Calculated properties

When LiBiO2 (P21/m) is calculated with PBEsol+U+D3, the m_e* is 0.69 m0.

When Ir₂Fe (P2₁/m) is calculated with BEEF-vdW, the total magnetic moment per atom is 0.0 μ_B/atom.

We ran r²SCAN on wurtzite MgTe and found that its wavenumber of the lowest-lying optical phonon at the Brillouin zone centre (negative if imaginary) is 41.70 cm^-1.

We ran GGA-PBEsol on Ir₆CrSc (P4/mmm) and found that its V/N is 14 Å3/atom.

When CO₂ (R3̄c) is calculated with HSE06+D3(BJ), the calculated lowest direct bandgap is 8.565 eV.

We ran GGA-PBEsol on AlCoTa (P6̄2m) and found that its ΔH_f is -0.4 eV per atom.

When MgGeAs₂ (I4̄2d) is calculated with WC, the m_e* is 0.05 m0.

We ran r²SCAN on ZrHfSbAs (P6₃mc) and found that its V/N is 22 Å3/atom.